| Formula | Space group | System | Method | Remark | Work function Φ [eV] |
|---|---|---|---|---|---|
| tetragonal GePdPt | I-4m2 | (100) facet, 9.9 Å film | hybrid DFT (HSE06) | - | 4.96 |
| HfPd3Al2 | P-3m1 | (10-10) surface, 7.7 Å film | DFT (r2SCAN) | - | 3.66 |
| tetragonal FeGa2Ir3 | P4/mmm | (101) facet, 8.5 Å film | hybrid DFT (HSE06) | - | 4.23 |
| D011 Al3Ni | - | (001) facet, 7.2 Å film | DFT (PBEsol) | - | 4.15 |
| hexagonal Pd2SiY | P6_3/mmc | (10-10) facet, 3.7 Å film | r²SCAN+rVV10 | - | 3.54 |
| orthorhombic Co6Fe5Si | Immm | (001) facet, 11.8 Å film | hybrid DFT (HSE06) | - | 4.80 |
| Ca2CuO3 | Immm | (100) surface, 4.8 Å film | hybrid DFT (HSE06) | - | 3.55 |
| Y3RhPd2InSn2 | Amm2 | (110) surface, 5.3 Å film | hybrid DFT (HSE06) | - | 3.59 |
| CaYZn4 | Immm | (100) surface, 8.8 Å film | EV93 | - | 3.22 |
| Ag4Al3 | Immm | (100) surface, 4.6 Å film | DFT (PBEsol) | - | 4.41 |
| tetragonal NiSi3Sr | I4mm | (100) facet, 8.3 Å film | DFT (PBEsol) | - | 3.83 |
| monoclinic AgRhTe4 | P2/m | (100) facet, 15.4 Å film | DFT (r2SCAN) | doubtful | 5.18 |
| rhombohedral Co4Pd | R-3m | (10-11) facet, 8.8 Å film | hybrid DFT (HSE06) | doubtful: the cells may be in different spin or electronic states, so their differences needn't come from the stated change | 4.32 |
| CaPtCuGa2 | P4/nmm | (100) surface, 8.5 Å film | DFT (r2SCAN) | - | 4.00 |
| α-BW | - | (100) facet, 7.8 Å film | hybrid DFT (HSE06) | - | 4.66 |
| orthorhombic CsKO4Pt2 | Amm2 | (010) facet, 10.2 Å film | hybrid DFT (HSE06) | - | 3.72 |
| monoclinic C6Mo2Ti3W | C2/m | (100) facet, 9.2 Å film | vdW-DF3-opt2 | - | 4.29 |
| tetragonal Co2GaZn2 | P4/mbm | (100) facet, 11.8 Å film | AM05 | - | 3.90 |
| tetragonal La2Mn2O3Se2 | I4/mmm | (100) facet, 8.1 Å film | DFT (PBEsol) | not the ground state | 3.34 |
| MgCu5 | C2/m | (100) surface, 15.5 Å film | hybrid DFT (HSE06) | - | 4.27 |
| Mn3Te8V | - | substitutional Ga impurity at the Mn site in a sheet, 1 in 9 | DFT (PBEsol) | - | 4.70 |
| hexagonal CoFeSi | P-62m | (10-10) facet, 15.2 Å film | DFT (r2SCAN) | - | 4.49 |
| rhombohedral IrNiSi4 | R-3m | (11-20) facet, 5.9 Å film | rev-vdW-DF2 | - | 5.04 |
| La3CrAl3Ge2 | P-62m | (10-10) surface, 12.4 Å film | DFT (r2SCAN) | - | 2.62 |
| tetragonal Al4Co2CuRu | I4/mmm | (100) facet, 5.9 Å film | DFT (r2SCAN) | - | 4.91 |
| tetragonal LaMgSn | I4/mmm | (100) facet, 9.1 Å film | SOGGA | - | 3.33 |
| trigonal Au5CuSn6 | P-31m | (10-10) facet, 6.4 Å film | hybrid DFT (HSE06) | - | 4.40 |
| rhombohedral F6KPt | R-3m | (11-20) facet, 11.4 Å film | DFT (PBEsol) | - | 8.18 |
| tetragonal CrFeSi2Y | I-4m2 | (100) facet, 7.7 Å film | DFT (PBEsol) | - | 4.21 |
| tetragonal AlGaPt2Sr | I-4m2 | (100) facet, 4.2 Å film | hybrid DFT (HSE06) | doubtful | 3.33 |
| trigonal NbTaW4 | P-3m1 | (11-20) facet, 4.5 Å film | hybrid DFT (HSE06) | - | 4.66 |
| L12 AlPt3 | - | (311) facet, 5.8 Å film | r²SCAN+rVV10 | doubtful: the cells may differ in a second way, such as a distortion that only some of them made, so their differences needn't come from the stated change | 5.19 |